Calculated properties

1. Ra2HgSe2 (space group P4/nmm): HSEsol theoretical band gap 1.13 eV